Calculated properties

CuPt-ordered Ga$_2$AsSb, +1.5% (0001) biaxial strain
functional: r2SCAN meta-GGA
calculated bandgap: 0.00 eV
lab value: unstrained GaAs0.5Sb0.5 (alloy, F-43m): band gap = 0.81 eV

NbCu2 (P6/mmm), at 12 GPa
functional: PET-OMAD-S (machine-learned potential)
volume: 12.5 Å³/atom

hexagonal CdTe, +2% (11-20) biaxial strain
functional: SevenNet-l3i5 (machine-learned potential)
lowest q = 0 optical phonon frequency ν$_{opt}$ (minus sign if imaginary): 28.02 cm-1

VW (Cmmm), on the lattice of TaW
functional: GGA-PBEsol
dimensionless electron–phonon coupling λ$_{el}$-ph: 0.574
mean free path l$_e$ of conduction electrons at room temperature: 5.048 nm

Cd$_3$BeS$_2$Se$_2$ (R3m, no. 160), +0.5% (10-10) biaxial strain
functional: GGA-PBEsol
remark: doubtful
static k value: 10.3

TiHfAsP (P6$_3$mc, no. 186)
functional: GGA-PBEsol
bulk modulus B: 142 GPa

hcp Ru, [0001] axis strained uniaxially by +3%
functional: N12
remark: doubtful
energy relative to the unstrained structure: 19.81 meV per atom

Ga$_2$Cd$_2$CaN$_4$ (Cm, no. 8), using the CaMg$_2$Ga$_2$N$_4$ cell parameters
functional: HSE06 hybrid DFT
calculated bandgap: 1.70 eV

Cd4Hg4S7Se (P3m1)
functional: optB88-vdW
formation energy from the elements: -0.58 eV atom⁻¹

Al$_4$CuRu$_3$ (Pmmm, no. 47)
functional: GGA-PBEsol
bulk modulus B: 195 GPa

CsFrBr$_2$Cl$_2$ (P-1, no. 2)
functional: GGA-PBEsol
average electron effective mass: 1.08 m₀

ZnCdMg$_2$Se$_2$S$_2$ (C2, no. 5)
functional: r2SCAN-L
calculated smallest direct gap: 2.317 eV